Simulation summary

Al₆Ti₃Ge(131) surface [Cmmm, no. 65] by PBEsol => surface energy per unit area 1.65 J/m2
Sn₂Ti [P6₂22, no. 180] by HSE06 => enthalpy of formation -0.18 eV atom⁻¹
wurtzite-stannite CdCu₂SiSe₄ by r²SCAN => theoretical lowest direct bandgap 0.80 eV
Lu3MgAs3Te [P4/nmm], (001) surface by r2SCAN+rVV10 => surface energy per unit area 0.27 J/m2
AlB2-type Al₂Th by r²SCAN => magnetic moment 0.00 μB per atom
zinc-blende CdTe [F4̄3m, no. 216] by r2SCAN+rVV10 => density ρ 5.72 g/cm^3, formation energy ΔE_cp relative to the most competing phases -292 meV atom⁻¹, cohesive energy E_c 2.42 eV atom⁻¹ [experimental value: density = 5.85 g/cm³ (polycrystal, hot-pressed), cohesive energy = 96 kcal/mol (four-coordinate structure)]
MoCrAl4 [F222] by r²SCAN => volume 15.1 Å^3/atom
Sc₂B₃C [Imm2, no. 44] by r²SCAN => density ρ 3.94 g/cm^3, cohesive energy E_c 6.39 eV atom⁻¹, density of states at the Fermi level 0.169 per eV per atom
Li2Ta5Os3Ir3Al2Sn3 [C2], (11-1) surface by r²SCAN (remark: may be polar) => surface energy per unit area 2.31 J/m2
Si₃C₃H₄ [C222₁, no. 20] by r²SCAN => magnetic moment 0.00 μB per atom
Mo₂Si(001) surface [P4/nmm, no. 129], slab: large by r²SCAN => DFT-r2SCAN H₂O adsorption energy -0.32 eV
Hf₄Sc₂SrS₁₂ [C2/m, no. 12] by r²SCAN => magnetic moment 0.00 μB per atom
MgNiIr5CdB2 [Cmmm] by r²SCAN => density ρ 15.14 g/cm^3, cohesive energy E_c 5.81 eV atom⁻¹, density of states at the Fermi level 0.339 per eV per atom
Ti₂Na₂As₂O [I4/mmm, no. 139] by r²SCAN => magnetic moment 0.00 μB per atom
CuInGeS4 [I-4], (110) surface by the study of adsorption in HSE06 (starting from r2SCAN+rVV10's structures) => hydrogen adsorption energy calculated with the HSE06 hybrid functional 0.10 eV
Gd₂La₂Si₂O₇S₃ [I4₁/amd, no. 141] by r²SCAN (remark: the magnetic order is undecided) => magnetic moment 0.00 μB per atom
Pb2ThO4 [I4/mmm] by r2SCAN+U => bulk modulus 40 GPa
Li18Cd11Sn9SbHS39 [P1], (-111) surface by r²SCAN => surface energy per unit area 0.27 J/m2
Ga₂Zn₃Ba [Cmcm, no. 63] by LDA => magnetic moment 0.00 μB per atom
Ga₂Se₅ [C2, no. 5] by r2SCAN+rVV10 => density ρ 5.03 g/cm^3, formation energy ΔE_cp relative to the most competing phases 29 meV atom⁻¹, cohesive energy E_c 3.26 eV atom⁻¹
GaSiAsO6 [P312], (11-20) surface by r²SCAN => surface energy per unit area 1.44 J/m2
CaMg3(TeO3)4 [P-1] by r²SCAN => volume 12.9 Å^3/atom
TcCuO₄ [P6₃mc, no. 186] by r2SCAN+U+rVV10 => volume 13.2 Å^3/atom
Cd13In2Se16 [I-42m] by r2SCAN+rVV10 => volume 28.4 Å^3/atom